Calculated properties

With r²SCAN+rVV10, we obtain for the band of the bend of OH bonded to Si (mixed with the Si-O stretch of OH bonded to Si; motion of the slab's own bonds; the higher in wavenumber of 2 such; one mode per cell) at the reacting site after the step O-SiMe3* + [AlMe2(OiPr)]2 → O-Al2Me3(OiPr)2* + SiMe4 (earlier: SiMe3(NMe2) binds at O-H and loses NMe2 as HNMe2) on (101)-oriented alpha-cristobalite SiO2 with 4.9 Q3 Si-OH surface sites per nm² (1.6 nm² cell) (remark: not checked against measurements; the product may have lower forms) an integrated IR absorption intensity per cell, polarised along the surface normal of 0.0 km/mol.